Simulation summary

Calculations on AuSn4Sb3 in Pmn21 with r²SCAN+SOC yield a density of states within about 0.4 eV of the Fermi level of 0.166 states/eV per atom.

Calculations on AgInGa2 in P4/mmm with HISS yield a density of states within about 0.4 eV of the Fermi level of 0.313 states/eV per atom.

Calculations on orthorhombic Zr₂PtPdAlGa in Amm2 with SG4 yield a density of states within about 0.4 eV of the Fermi level of 0.617 states/eV per atom.

Calculations on Cu-site Fe (FeCu) (site 1 of 5) in trigonal AuCu₅Sn₃Bi₃ in P3m1 (1 in every 15 substituted) with r2SCAN yield a density of states within about 0.4 eV of the Fermi level of 0.404 states/eV per atom, a spin polarisation near the Fermi level of -4.68 %, a net spin moment of the cell of 2.791 μB and a largest spin moment on one atom of 2.767 μB.